First-principles data

Compound & Case & Method & Remark & Result \\
\hline
B on C's site with added H near the interface of SiO2 on the polar faces of 4H-SiC & 1.3 Å into the 4H-SiC from interface 1, the Si face, (0001), of 4H-SiC against SiO2 & HISS & one site in one model; includes a wider rearrangement of the stack; its depth differs with its charge; not checked against measurements & dissociation energy for release of a free H atom, defect charge q = +1 in both initial and final states 4.38 eV \\
H-decorated N_Si near the interface of SiO$_2$ on Si(001), interface model 3 & depth in a-SiO$_2$ = 0.8 Å, relative to interface 1 & r2SCAN & one site in one model; includes a wider rearrangement of the stack; its rebonding leaves an atom further out short of a bond; not checked against measurements & dissociation energy for release of a free H atom, defect charge q = 0 in both initial and final states 3.15 eV; dissociation energy for release of a free H atom, defect charge q = -1 in both initial and final states 2.80 eV; E$_b$ vs. free H atom (E$_F$ = E$_V$ of Si, positive if bound) 3.02 eV; H binding energy with respect to the isolated atom, Fermi energy at the centre of the Si band gap (positive if binding is favourable) 3.15 eV; E$_b$ vs. free H atom (E$_F$ = E$_C$ of Si, positive if bound) 3.03 eV \\